NaCu4Se3 (R-3m) by DFT (r2SCAN) → volume per atom 18.1 A^3/atom